Compound; Case; Functional; Remark; Energy penalty for substitutional occupancy by B relative to its most stable state there [eV]; Energy penalty for interstitial occupancy by B relative to its most stable state there [eV]
B diffusion along the Σ7 (321)[-111] symmetric tilt grain boundary in fcc Rh; -; RPBE; the same calculation in r2SCAN missed its lab check; 0.88; 0.00
B diffusion along the coincidence interface of Rh(111) with N-terminated wurtzite AlN(000-1); matched at 4:3 surface cells, rotated by 30°, AlN strained by -0.1% and -0.1%; DFT (r2SCAN); "this method missed its lab check; an idealized interface"; 0.27; 0.00